DFT results

Task: estimate the DFT-r2SCAN result for the (010) surface plane of In2HfSiO7 [#8] (film thickness 13.2 Å).
Answer: EA 3.9 eV

Q: What does r²SCAN+D3(BJ) give for a 2D form of Hf2PtS3Se3 [#8] (1-layer-thick film)?
A: The EA is 4.8 eV.

Task: estimate the DFT-r2SCAN result for Ba2UCoS6 [Fm-3m].
Answer: N(E) within ~0.4 eV of E_F 0.209 states/eV per atom, spin polarisation of the electronic states near the Fermi level 55.14 % and maximum site-projected spin moment 1.220 Bohr magnetons

Q: What does DFT-r2SCAN give for a neutral zinc monovacancy (V_Zn) (site 2 of 2) in MgCdZn4O6 [#143] (36-atom supercell, referenced to the pure elements)?
A: The formation enthalpy is 6.7 eV.

Task: estimate the DFT-PBEsol result for the (11-20) surface plane of nickel monoaluminide [#156] (film thickness 6.8 Å).
Answer: N(E) within ~0.2 eV of E_F 0.676 states/eV per atom

Q: What does DFT-HSE06 give for the (110) surface plane of La2CrGa6 [#225] (film thickness 9.4 Å) (remark: not the ground state; doubtful: it includes the strain energy of another functional's geometry)?
A: The surface energy per unit area is 1.1 J/m2.

Q: What does DFT-r2SCAN give for the (100) surface plane of RhCo2Pt [#119] (film thickness 3.7 Å)?
A: The surface energy per unit area is 2.2 J/m2.

When bulk AgCl (rock-salt, Fm-3m) is measured, the band gap is 3.2 eV (300 K, indirect).
Task: estimate the DFT-HSE06 result for the (100) surface of AgCl [P42/mnm] (7.1 Å film).
Answer: calculated bandgap 3.0 eV

Task: estimate the r²SCAN+SOC result for the (100) surface plane of BaSrSi [#62] (film thickness 12.6 Å).
Answer: ionization potential 1.8 eV

Q: What does DFT-HSE06 give for the (110) surface plane of MgCdTe2 [#31] (film thickness 11.9 Å)?
A: The surface energy per unit area is 0.3 J/m2.

Q: What does r²SCAN+rVV10 give for a 2D form of Ta2NiS4 [#164] (2 ML) (remark: doubtful: differences from other cells or methods may come from unequal k-meshes, smearings or other settings)?
A: The maximum site-projected spin moment is 0.927 Bohr magnetons.

Task: estimate the PET-MAD-S 1.6 (machine-learned potential) result for Pd2AlS3 [Cm].
Answer: bulk elastic modulus 81 GPa